First-principles data

alpha-quartz SiO2 [P3_221, No. 154], C_O-C_Si, charge +1, spin 1/2, about C1 symmetry, nucleus: O with 1 C at 1.33 Å and 1 Si at 1.67 Å, 1.33 Å from the atom with the most spin / HSE06 / principal component of A(¹⁷O) with the smallest absolute value 10.1 MHz / intermediate-magnitude principal value of the ¹⁷O hyperfine tensor 12.3 MHz / largest-magnitude principal value of the ¹⁷O hyperfine tensor -79.5 MHz / core spin-polarisation contribution to A_iso(¹⁷O) 23.8 MHz
a-InGaZnO4 at a low density of 4.75 g/cm³, Ga atom (bonded to 4 O; 3.97 Å from the defect) at an O vacancy holding two H (charge 0; as two H on metals; the missing O was bonded to 2 In and 1 Ga; nearest metals Ga at 1.7 Å, In at 2.0 Å, In at 2.4 Å, Ga at 3.3 Å and Zn at 3.8 Å) / LAK on r2SCAN geometries (remark: such values missed their lab check; a learned potential made the glass) / quadrupole interaction constant C_Q of the ⁷¹Ga nucleus 18.3 MHz